First-principles data

When Ti6CuTe2 in P-62m, no. 189 is calculated with PBEsol (remark: doubtful), the phonon resistivity ρph perpendicular to c at room temperature is 250.5 micro-ohm cm, the c-axis resistivity due to electron-phonon scattering at room temperature is 22.28 micro-ohm cm, the λep is 0.216 and the electron mean free path at room temperature is 4.473 nm. We ran HSE06 on Sb3Se2 in R-3m, no. 166 (-1.2% biaxial strain in the (0001) plane) and found that its min. optical phonon freq. at Γ (imag. as negative) is 32.76 cm⁻¹. When C5N4 in R3c, no. 161 is calculated with HSE06+D3, the min. optical phonon freq. at Γ (imag. as negative) is 45.06 cm⁻¹. When Ba4BiTeSBr in I-4m2, no. 119 is calculated with r2SCAN, the theoretical band gap Eg is 0.81 eV. When SrZn3S4 in P4/mmm is calculated with PET-OMAD-S (machine-learned potential) (remark: without LO-TO splitting), the highest-frequency Γ mode without LO–TO splitting is 381 cm⁻¹. We ran PBEsol on ilmenite-type ZnGeO3 in R-3, no. 148 (+3% biaxial strain in the (11-20) plane) (remark: doubtful: a label or description may not fit the structure that was computed) and found that its strain energy is 12.28 meV/atom. When CsCaBr3 in P4/mbm, no. 127 is calculated with r2SCAN, the ΔEf is -2.37 eV per atom. We ran GW (G0W0@HSE06) on Cu3AgCl4 in I-42m, no. 121 (-1.6% biaxial strain in the (001) plane) and found that its theoretical band gap Eg is 2.42 eV. We ran PBEsol on Zn2ZrO4 in C2/m (remark: without LO-TO splitting) and found that its highest-frequency Γ mode without LO–TO splitting is 715 cm⁻¹. When BeO in P42/mnm (-2% biaxial strain in the (110) plane) is calculated with r2SCAN, the theoretical band gap Eg is 8.28 eV. When unstrained BeO (adamantine) is measured, the band gap is 10.5 eV (300 K). We ran LDA on AlBN2 in Pmc21, no. 26 (-1.2% biaxial strain in the (100) plane) and found that its theoretical lowest direct band-gap energy E_dir is 4.669 eV. We ran r2SCAN on Nb5Pd in Cmmm, no. 65 and found that its min. optical phonon freq. at Γ (imag. as negative) is 107.1 cm⁻¹. We ran r2SCAN on PbCu2O3 in Cmmm (on the lattice of BaCu2O3) and found that its mean nearest-neighbour distance is 2.036 Å and its ⟨d⟩ from the Pb site to its 8 NNs is 2.783 Å. When CsNaMg2Sb2 in P-3m1 is calculated with HSE06, the elastic Debye temperature θD is 209.8 K. When AgAlSTe in I212121, no. 24 is calculated with PBEsol, the electron effective mass is 0.17 m_0. When Sn2WMoSe8 in P3m1 is calculated with r2SCAN+rVV10, the mass density is 6.909 g/cc, the mean nearest-neighbour distance is 2.634 Å, the lattice constant a is 3.525 Å, the c-axis lattice parameter is 25.66 Å and the ⟨d⟩ from the Se site to its 3 NNs is 2.635 Å. When Co2RhAl3 in Cmmm is calculated with PBEsol, the D(E) averaged from about 0.2 eV below to about 0.2 eV above EF is 0.413 states/eV per atom. We ran SevenNet-l3i5 (machine-learned potential) on BaAuSn2Ge in I4mm, no. 107 and found that its elastic Debye temperature θD is 116.2 K. We ran PBEsol on LuTiSi in P4/nmm, no. 129 and found that its ρλ along the c-axis is 36.32 10⁻¹⁶ Ω m². We ran PBEsol on IrCuZn4Si2 in P-6m2, no. 187 and found that its cell volume per atom is 14.2 A^3/atom. We ran PBEsol on CdSiN2 in I-42d, no. 122 (at 2 GPa) (remark: without LO-TO splitting) and found that its highest-frequency Γ mode without LO–TO splitting is 907 cm⁻¹. We ran HSE06 on CsRb3Te2 in P-4m2, no. 115 and found that its theoretical band gap Eg is 2.54 eV. When RbNaCdSnCl6 in R3, no. 146 is calculated with PBEsol, the second-order elastic constant C13 is 20.45 GPa, the second-order elastic constant C33 is 31.78 GPa, the second-order elastic constant C44 is 8.89 GPa, the Poisson's ratio νH in the Hill approximation is 0.356, the longitudinal wave velocity of the polycrystalline aggregate is 3.407 km/s and the polycrystalline shear wave velocity is 1.609 km/s. We ran PBEsol on HfTaAg in P4/nmm and found that its compression modulus is 151 GPa. We ran r2SCAN on LaNaOS in P4/nmm (remark: doubtful) and found that its hole effective mass mh* harmonically averaged over directions is 0.851 m_0. When K2YO6I in Fm-3m, no. 225 (+3% biaxial strain in the (001) plane, other dimensions held) is calculated with PBEsol (remark: without LO-TO splitting), the highest-frequency Γ mode without LO–TO splitting is 727 cm⁻¹. We ran HSE06 on SrCdIn2Sn in I4mm, no. 107 and found that its D(E) averaged from about 0.2 eV below to about 0.2 eV above EF is 0.243 states/eV per atom. We ran PET-OMat-S (machine-learned potential) on Al4BAs3Sb2 in R3m, no. 160 (at 2 GPa) (remark: without LO-TO splitting) and found that its highest-frequency Γ mode without LO–TO splitting is 607 cm⁻¹. We ran PBEsol on PbZn3TeSeS2 in Pm, no. 6 and found that its theoretical band gap Eg is 1.02 eV. We ran r2SCAN on Nb2Se5 in C2/m and found that its theoretical band gap Eg is 0.00 eV. We ran r2SCAN on Ti4MoWC4 in Pm (-0.75% biaxial strain in the (001) plane) (remark: without LO-TO splitting) and found that its highest-frequency Γ mode without LO–TO splitting is 722 cm⁻¹. When TiAgCu4 in F-43m is calculated with PBEsol, the unscreened plasma energy averaged over polarisation directions is 3.563 eV, the product of resistivity and electron mean free path, averaged over directions is 10.31 10⁻¹⁶ Ω m², the Poisson's ratio νH in the Hill approximation is 0.305, the longitudinal wave velocity of the polycrystalline aggregate is 5.369 km/s, the polycrystalline shear wave velocity is 2.845 km/s and the elastic Debye temperature θD is 403.1 K.